First-principles data

crystal & space group & functional & E_f [eV per atom] \\
\hline
Au₁₄GeSb & Amm2 & r²SCAN & 0.07 \\